First-principles data

With HSE06+D3, we obtain for an ultrathin sheet of monoclinic HfZrSSe3 (Cm) (1 layer thick) a cleavage energy E_cl of 0.24 J m⁻². Calculations on Si replacing Ga in tetragonal Ag2GaAlO4 (I-4) (1/4 substitution) with mTASK yield a computed largest eigenvalue gap in the neighborhood of the Fermi level of 1.516 eV and a computed occupied-unoccupied gap of 0.000 eV.